Simulation summary

According to r2SCAN, TaTiSi₂ (#166) has an orientation-averaged ρλ product of 11.80 10⁻¹⁶ Ω m², an in-plane ρλ product of 11.50 10⁻¹⁶ Ω m², an out-of-plane (c-axis) ρλ product of 12.48 10⁻¹⁶ Ω m², a Hill-averaged Poisson ratio of 0.330, a longitudinal acoustic velocity (polycrystalline average) of 5.441 km s⁻¹ and a polycrystalline transverse sound velocity of 2.740 km s⁻¹.
According to PET-OMAD-S (machine-learned potential), WP (#187) has an incompressibility of 244 GPa.
At the PBE0@PBE level, YCsTe₂ (#166) shows a theoretical electronic band gap of 2.6 eV.
According to r2SCAN, AlAg₂Ti (#99) has a DOS within ~0.2 eV of EF of 0.552 states/eV per atom, an avg. Fermi velocity vF of 4.301 10⁵ m/s, a GH of 47.45 GPa, a VRH-averaged elastic modulus E of 125.0 GPa, a single-crystal elastic constant C11 of 183.3 GPa and a single-crystal elastic constant C12 of 68.75 GPa.